Simulation summary

Compound & Symmetry & Case & Theory & Remark & Result \\
\hline
Co2PdNi & P-6m2 & (11-20) surface, 7.7 Å film & SevenNet-0 (machine-learned potential) & - & E_surf 1.8 J/m² \\
(001)-oriented Ca2 La1 O6 Sb1 surface & P21/c & film thickness 16.5 Å & HLE16 & doubtful: the cells may differ in a second way, such as a distortion that only some of them made, so their differences needn't come from the stated change & CBM depth below vacuum 3.8 eV \\
(101)-oriented Al1 Ba1 In1 Te4 surface & P4/nbm & film thickness 8.1 Å & PBEsol & - & ionization potential 5.2 eV \\
Nb1 O7 Sb1 Sr2 & Cm & - & SevenNet-l3i5 (machine-learned potential) & - & average volume per atom 15 Å^3/atom \\
As2 Mg1 & - & (001)-oriented film, ~8 Å thick & HISS & - & calculated lowest direct band-gap energy E_dir 1.983 eV \\
Cu1 Te1 Y2 & - & (010)-oriented film, slab thickness of about 11 Å, indexed in the ordered cell, Te atoms nearest the surface replaced with S & GAM & - & work function Φ 3.2 eV \\
Fe15 Si1 & Pm-3m & - & TM & - & density of states within about 0.4 eV of the Fermi energy 0.890 states/eV per atom; near-EF spin polarization -0.20 %; maximum atom-resolved spin moment 2.417 μ_B \\
Zr3Ga5 & Cmcm & - & r2SCAN & - & ΔEf -0.7 eV/atom \\
(110)-oriented Mn1 N3 Zn2 surface & Cmc21 & film thickness 9.4 Å & HSE06 & not the ground state & net magnetization 0.3 Bohr magnetons per atom \\
Ru1 Sn4 Zn1 & I4/mcm & Ag_Ru center, substitution level 1/4 & BEEF-vdW & - & density of states within about 0.4 eV of the Fermi energy 0.432 states/eV per atom \\
S2 Se1 Sn6 Te3 & C2/m & - & SevenNet-0 (machine-learned potential) & without LO-TO splitting & maximum zone-center phonon frequency (no LO-TO splitting) 144 cm^-1 \\
Pt1 V8 & I4/mmm & - & PET-OMat-S (machine-learned potential) & - & wavenumber of the lowest-lying optical phonon at the Brillouin zone centre (negative if imaginary) 123.7 cm^-1 \\